Computed values

- wurtzite gallium mononitride (P6₃mc, no. 186), Mn-vacancy pair (Mn_Ga–V_N), charge +2, spin 3/2, about Cs symmetry, nucleus: Ga with 4 N at 1.93 to 1.99 Å, 3.17 Å from the atom with the most spin, mean of 2 alike: HSE06 hybrid DFT (remark: may be spin-contaminated) ⁶⁹Ga quadrupole coupling constant 11.8 MHz, quadrupolar asymmetry parameter ηQ 0.43, local spin population from Voronoi analysis 0.009 electrons, spin-up minus spin-down s occupation in the atom's PAW sphere 0.004 electrons, spin-up minus spin-down p occupation in the atom's PAW sphere 0.007 electrons